First-principles data

We ran PBEsol ΔSCF on r²SCAN+rVV10 geometries on a surface Ru atom (bonded to 6 Al and 4 Ru, and to 2 C and Co of the adsorbate; 0.1 Å above the adsorbate-free surface's top heavy atom) beside reacted dicobalt hexacarbonyl tert-butylacetylene (split into C10H9Co2O4 (on Al and Ru), 2 × CO (on Ru) and H (on Ru)) on clean RuAl(110) (surface coverage 1.00 nm⁻²) (remark: its lab check passed, but had no case like this; other products may be lower) and found that its Ru 3d5/2 binding energy shift relative to the substrate peak is 0.67 eV.